We ran hybrid DFT (HSE06) on a substitutional C impurity at the O site in monoclinic ZrO2 (#14) (charge +2, spin 1, on the O site with 3 Zr at a mean 2.09 Å, about C1 symmetry, nucleus: Zr with 6 O at 2.03 to 2.19 Å and 1 C at 2.40 Å, 2.4 Å from the atom with the most spin) (remark: this charge is never the stable one; the ground state is unsure; the isotropic part is numerically unsure by about 3 MHz; the isotropic part lacks core polarization) and found that its A(⁹¹Zr) principal value (smallest in magnitude) is -3.20 MHz, its intermediate-magnitude principal value of the ⁹¹Zr hyperfine tensor is 12.6 MHz and its largest-magnitude principal value of the ⁹¹Zr hyperfine tensor is 13.8 MHz.